DFT results

When cubic Ba₂YAuO₆ [#225] is calculated with HSE06 hybrid DFT, the calculated minimum direct energy gap is 3.39 eV.
When Li4TiO4 [Cmcm] is calculated with r2SCAN meta-GGA, the low-frequency dielectric constant is 7.6.